Simulation summary

DFT-PBEsol gives HfTi₂Pt₄Sb₄ (I4̄2m, No. 121) a wavenumber of the lowest-lying optical phonon at the Brillouin zone centre (negative if imaginary) of 85.91 cm⁻¹.
r2SCAN+D3(BJ)-ATM gives Ag₂SI₄ (I4/m, No. 87) (remark: without LO-TO splitting) a highest-frequency Γ mode without LO–TO splitting of 163 cm⁻¹.
DFT-r2SCAN gives LaMg₂Ag₄ (I4/mmm, No. 139) an atomic volume of 20.8 A^3/atom.
optPBE-vdW predicts that Li2ZnSiSe2S2 (C2) has an orientationally averaged effective hole mass (harmonic average) of 0.988 m_e.